Computed values

substitutional Cu on the Si sublattice at the (211) twin boundary in C11b MoSi2, one impurity atom per 0.85 nm² / DFT-PBEsol (remark: not checked against measurements) / segregation energy from a substitutional site in bulk MoSi2 (negative if bound) (most stable site): -0.61 eV
Cl substituting for Si at the coincidence interface of tetragonal MoSi2(110) with N-terminated wurtzite AlN(000-1), substituting for Si 0.9 Å from the interface plane, one solute atom per 0.71 nm², matched at 4:9 surface cells, rotated by 0.1°, AlN strained by -2.8% and -3.1% / DFT-r2SCAN (remark: not checked against measurements; an idealized interface, with no sites tried inside the AlN) / segregation energy from a substitutional site in bulk MoSi2 (negative if bound): -2.86 eV